Calculated properties

MgAu3In [Cm] / r²SCAN / V<sub>zz</sub> at the Mg nucleus: 0.94 ×10²¹ V/m² / EFG asymmetry (Mg): 0.10 / size of the Mg NMR quadrupolar coupling C<sub>Q</sub>: 4.51 MHz / maximum magnesium nuclear quadrupole resonance (NQR) frequency: 1.35 MHz / V<sub>zz</sub> at the In nucleus: -5.09 ×10²¹ V/m² / EFG asymmetry (In): 0.69
sodium gadolinium mercury fluoride (NaGdHgF<sub>6</sub>) [P3] / r²SCAN / valence band effective density of states N<sub>v</sub> at 300 K: 6.6e+20 cm^-3 / separation of the two highest valence bands in the VBM spin channel: 0.00 eV / energy separation between the spin-up and spin-down valence-band maxima: 0.03 eV
rubidium terbium erbium telluride (Rb<sub>2</sub>TbErTe<sub>4</sub>) [P2/m] / r²SCAN+rVV10 / energy separation ΔE to the next valence band: 0.00 eV
Rb<sub>2</sub>As<sub>2</sub>Se<sub>3</sub>S [P1] / r²SCAN+rVV10 / mean Rb Bader volume: 29.1 Å^3 / mean As Bader volume: 24.5 Å^3 / mean Se Bader volume: 37.9 Å^3 / mean S Bader volume: 35.7 Å^3
Cd<sub>4</sub>Be<sub>3</sub>Si<sub>3</sub>O<sub>12</sub>S [P-43n] / r²SCAN shifted to the HSE06 gap / refractive index extrapolated to infinite wavelength: 1.74 / high-frequency dielectric constant: 3.04 / n at 589 nm: 1.77 / Abbe value: 40 / photon energy at which the direct absorption coefficient reaches 1 μm⁻¹: 4.94 eV / calculated absorption onset relative to the band gap: 0.28 eV
Cu2AsO5 [Cmcm] / r²SCAN / effective mass of electrons: 3.00 m_0
Ag2HgSnTe3S [Cm] / r²SCAN+rVV10 / single-crystal elastic constant C46: -0.2 GPa
barium copper silicide (BaCuSi<sub>3</sub>) [I4mm] / r²SCAN / volume: 19.4 Å^3/atom
potassium mercury zinc fluoride (K<sub>2</sub>HgZnF<sub>6</sub>) [Fm-3m] / r²SCAN / calculated band gap: 2.26 eV
Tl<sub>2</sub>PdBr<sub>2</sub>Cl<sub>2</sub> [Cmmm] / r²SCAN+rVV10 / V<sub>zz</sub> at the Cl nucleus: 15.6 ×10²¹ V/m² / EFG asymmetry (Cl): 0.15 / size of the Cl NMR quadrupolar coupling C<sub>Q</sub>: 30.9 MHz / maximum chlorine nuclear quadrupole resonance (NQR) frequency: 15.5 MHz
ScPd4Zn5 [P4/mmm] / r²SCAN / DOS at the Fermi level: 0.43 per eV per atom
PtCu<sub>2</sub>Al<sub>6</sub> intermetallic [Immm] / r²SCAN / single-crystal elastic constant C44: 63.6 GPa / single-crystal elastic constant C55: 47.7 GPa / single-crystal elastic constant C66: 61.9 GPa
K2SnS4 [C2/m] / r²SCAN + spin-orbit coupling / r2SCAN+SOC band gap: 2.13 eV
TaNi<sub>2</sub>Te<sub>2</sub>Se [P2<sub>1</sub>/m] / r²SCAN+rVV10 / Ni 3d PDOS at E<sub>F</sub> (states/eV/Ni atom): 0.46 / Ta 5d PDOS at E<sub>F</sub> (states/eV/Ta atom): 0.41 / Te 5s PDOS at E<sub>F</sub> (states/eV/Te atom): 0.007 / Te 5p PDOS at E<sub>F</sub> (states/eV/Te atom): 0.29 / Se 4p PDOS at E<sub>F</sub> (states/eV/Se atom): 0.10
Y<sub>3</sub>Ag<sub>2</sub>Au intermetallic [P-3m1] / r²SCAN / formation energy per atom: -0.53 eV/atom
RhSbS<sub>3</sub> [P2<sub>1</sub>/m] / r²SCAN+rVV10 / NN Rh–S separation: 2.36 Å / NN Sb–S separation: 2.47 Å